Q: What does r2SCAN give for pyrochlore Ru2Hg2O7?
A: The highest magnetic moment on any atom is 1.30 μB, the saturation magnetic polarisation Js is 0.00 T and the energy by which FM order is favored over the best competing order is -119 meV per magnetic atom.

Q: What does r2SCAN give for Co4GeAs3 in Pm (remark: the magnetic order is undecided)?
A: The highest magnetic moment on any atom is 0.17 μB, the saturation magnetic polarisation Js is 0.05 T, the absolute value of the spin polarization at EF is 49 % and the energy by which FM order is favored over the best competing order is 1 meV per magnetic atom.

Q: What does r2SCAN give for NaGdTiO4 in Pbcm?
A: The highest magnetic moment on any atom is 6.83 μB, the saturation magnetic polarisation Js is 0.00 T and the energy by which FM order is favored over the best competing order is -3 meV per magnetic atom.

Task: estimate the r2SCAN result for IrSrBa2O6 in C2/m.
Answer: highest magnetic moment on any atom 1.17 μB, saturation magnetic polarisation Js 0.00 T and energy by which FM order is favored over the best competing order -39 meV per magnetic atom

Task: estimate the HSE06 result for MnMgCu9RbSb4S13 in C2 (remark: the magnetic order is undecided).
Answer: highest magnetic moment on any atom 4.26 μB, saturation magnetic polarisation Js 0.09 T and energy by which FM order is favored over the best competing order 0.0 meV per magnetic atom

Q: What does r2SCAN give for ordered Ni4Ga0.5Al0.5 in P63/mmc (remark: the magnetic order is undecided)?
A: The highest magnetic moment on any atom is 0.84 μB, the saturation magnetic polarisation Js is 0.36 T, the absolute value of the spin polarization at EF is 71 % and the energy by which FM order is favored over the best competing order is 3 meV per magnetic atom.

Q: What does r2SCAN give for IrCo3 in P2/c?
A: The highest magnetic moment on any atom is 1.99 μB, the saturation magnetic polarisation Js is 1.47 T, the absolute value of the spin polarization at EF is 44 % and the energy by which FM order is favored over the best competing order is 18 meV per magnetic atom.

Q: What does r2SCAN give for Ga4Ni8Fe2TiGe in P4/mmm?
A: The highest magnetic moment on any atom is 3.10 μB, the saturation magnetic polarisation Js is 0.00 T, the absolute value of the spin polarization at EF is 0.00 % and the energy by which FM order is favored over the best competing order is -49 meV per magnetic atom.